Computed values

DFT-r2SCAN run on rhombohedral Ga2SrAs2O7 (11-26) (space group R32, #155) (remark: perhaps lowered by a distortion) finished: surface formation energy = 0.8 J m⁻²
DFT-r2SCAN run on monoclinic Zr4N5 (201) (space group C2/m, #12) finished: surface formation energy = 1.3 J m⁻²
DFT-r2SCAN run on orthorhombic CdEr4S2 (011) (space group Cmcm, #63) finished: surface formation energy = 1.1 J m⁻²
DFT-r2SCAN run on tetragonal Zn8Cu4Y (101) (space group I4/mmm, #139) finished: surface formation energy = 1.3 J m⁻²